PET-MAD-S 1.6 (machine-learned potential) gives HfNbV2C4 in #65 a ΔEf of -0.7 eV per atom.
PET-OMat-S (machine-learned potential) gives CrMn2Ni in #225 (+1.2% biaxial strain in the (001) plane) (remark: without LO-TO splitting) a maximum zone-center phonon frequency (no LO-TO splitting) of 227 cm-1.
mBEEF gives Rb2KNaPt2C4 in #8 (remark: doubtful: the cell isn't fully relaxed) a ΔEf of -0.2 eV per atom.
HSE12s gives V3Pd2 in #139 a density of electronic states g(E) within roughly 0.2 eV on either side of the Fermi level of 0.630 states/eV per atom.
MS-PBEl gives ScGaZnO4 in #160 (-0.75% biaxial strain in the (0001) plane) an energy difference ΔE with respect to the unstrained lattice of 0.699 meV atom⁻¹ and an avg. in-plane stress (+ = tension) of -1.911 GPa.
r²SCAN+D3(BJ) predicts that ZrTiS4Br4 in C2 has a unit-cell parameter a of 6.656 Å, a b-axis lattice constant of 11.80 Å, a c of 6.926 Å, a D_calc of 3.853 g/cm³, a mean NN distance of 2.379 Å and a β (conventional cell) of 111.6 °.
PBEsol predicts that dimolybdenum nitride (Mo2N) in #166 has a density of electronic states g(E) within roughly 0.2 eV on either side of the Fermi level of 0.566 states/eV per atom and a mean Fermi speed of 4.131 10⁵ m/s.
rVV10 gives Al4TeSe3At4 in #1 a ΔEf of -0.7 eV per atom.
SevenNet-l3i5 (machine-learned potential) gives Rb2SeBr4 in #139 (+1% biaxial strain in the (110) plane) an energy difference ΔE with respect to the unstrained lattice of 0.332 meV atom⁻¹ and an avg. in-plane stress (+ = tension) of 0.126 GPa.
LDA gives Co2AuIn in #123 a ΔEf of 0.1 eV per atom.
r²SCAN predicts that SnGe2SeTeS in #8 (remark: doubtful: it relaxed to a cell whose proportions differ from the given one's by over 8%) has a mean atomic volume of 26 Å3/atom.
HISS gives InGaSbAs in #129 a mean atomic volume of 24 Å3/atom.
r²SCAN predicts that gallium orthoniobate (GaNbO4) in #12 (+4.5% biaxial strain in the (010) plane, other dimensions held) has a computed direct band gap of 4.254 eV.
HSE06 gives YMoO4 in C2/c a ΔEf of -2.8 eV per atom.
HSE06 gives Be2Hg2ZnS5 in #119 (-3.6% uniaxial strain along [110]) a computed direct band gap of 1.990 eV.
PBEsol predicts that Zn4SSeTe2 in #38 has a bulk modulus B0 of 59 GPa.
PET-OMat-S (machine-learned potential) predicts that InGa2Al2As5 in #119 has an elastic constant C44 of 44.44 GPa, a Poisson's ratio from the Hill-averaged bulk and shear moduli of 0.256, a Vickers hardness predicted by an empirical model of 5.218 GPa, a polycrystalline longitudinal sound velocity of 4.798 km s⁻¹, a vt (polycrystal) of 2.749 km s⁻¹ and a Debye temperature from elastic wave velocities of 311.8 K.
AM05 gives costibite CoSbS in Pmn21 a density of electronic states g(E) within roughly 0.2 eV on either side of the Fermi level of 0.180 states/eV per atom.
PBEsol predicts that SrGeSO6 in P312 has a conduction-band effective mass of 0.50 m_e.
HSE06 gives BaSrMgTeO6 in #8 (remark: doubtful) a mean atomic volume of 13 Å3/atom.
r²SCAN+D3(BJ) gives Mg2BiN3 in #36 a ΔEf of -0.3 eV per atom.
sX-LDA predicts that Gd3ScO in Pm-3m (remark: not the ground state) has a total magnetic moment per atom of 5.0 Bohr magnetons per atom.
HSE06 predicts that AgPbSeF in #129 (-1.5% biaxial strain in the (001) plane, other dimensions held) has a computed direct band gap of 2.464 eV.
r²SCAN+D3(BJ) predicts that HfSnS2Se2 in #164 (-1.5% biaxial strain in the (0001) plane, other dimensions held) has an energy difference ΔE with respect to the unstrained lattice of 5.892 meV atom⁻¹ and an avg. in-plane stress (+ = tension) of -2.617 GPa.